Simulation summary

| formula | symmetry | case | functional | remark | result |
|---|---|---|---|---|---|
| monoclinic HfO₂ | - | vacant O site next to a Si-on-Hf substitution (Va_{O}–Si_{Hf}), O site type: 3 × Hf at mean 2.08 Å, spin polarization 0 μB at q = -2 and 1 μB at q = -3, metastable minimum used for q = -3 | HSE06 | it has rearranged away from the named sites; one charge is never the lowest (negative U); from an extrapolated curve; such barriers missed their lab check, and real ones can be far lower | Marcus barrier for electron capture in charge state -2 0.14 eV |
| 4H-SiC | P6₃mc | F interstitial next to a Si-on-C antisite (Fᵢ–Si_{C}), k-type C site, M = 1 μB (q = +2), M = 0 μB (q = +1), metastable structure at q = +1 | r2SCAN | one charge is never the lowest (negative U); the carrier changes its orbital on the way; one charge would lose its carrier to a band; such barriers missed their lab check, and real ones can be far lower | Marcus barrier for electron capture in charge state +2 1.77 eV; classical hole capture barrier at charge +1 from the configuration coordinate diagram 0.16 eV; ΔEb for h⁺ capture (Marcus), initial charge state +1 0.15 eV |
| monoclinic ZrO2 | P21/c | Se on O's site, on the O site with 3 Zr neighbours at a mean 2.09 Å, net spin 0 μB at charge +2 and 1 μB at charge +1, in a metastable form at charge +2 | DD-r2SCAN | it has rearranged away from the named sites; one charge is never the lowest (negative U); such barriers missed their lab check, and real ones can be far lower | Marcus barrier for electron capture in charge state +2 0.13 eV |
| diamond cubic Si | Fd-3m | In on Si's site next to Pt on Si's site, net spin 0 μB at charge +1 and 1 μB at charge 0 | HSE06 | the carrier changes its orbital on the way; such barriers missed their lab check, and real ones can be far lower | Marcus barrier for electron capture in charge state +1 0.61 eV; ΔEb for h⁺ capture (Marcus), initial charge state 0 0.11 eV |
| zinc blende GaAs | - | vacant Ga site next to a Be-on-Ga substitution (Va_{Ga}–Be_{Ga}), total magnetic moment 3 μB for q = -1 and 2 μB for q = -2, metastable configuration at q = -1 | HISS | the spin is unsure; the pair isn't bound at some charges; the carrier changes its orbital on the way; such barriers missed their lab check, and real ones can be far lower | Marcus barrier for electron capture in charge state -1 0.93 eV; ΔEb for h⁺ capture (Marcus), initial charge state -2 0.09 eV |